Calculated properties

Q: What does PBEsol give for a neutral V-on-Au antisite in V4AuSiC2 [P-6m2] (32-atom cell, from the pure elements)?
A: The defect formation enthalpy ΔH_f is 0.29 eV.

Task: estimate the r2SCAN+SOC result for InAl8 [I4/mmm].
Answer: calculated bandgap 0.00 eV

Task: estimate the BEEF-vdW result for the Cd4ZnS3Se2(010) surface [Cm, monoclinic] (4.1 Å film) (remark: doubtful: it includes the strain energy of another functional's geometry).
Answer: specific surface energy 0.30 J m-2

Task: estimate the r2SCAN0 result for a substitutional S impurity at the Br site (SBr) (next to 2 In and 4 K) in K4InBr5 [I4/m, tetragonal] (1 in 20).
Answer: calculated widest DOS gap near the Fermi level E_F 2.292 eV, calculated energy of the lowest unoccupied state relative to the highest occupied state 1.739 eV, total magnetization of the cell 1 μB and largest local magnetic moment (spin contribution) 0.191 μB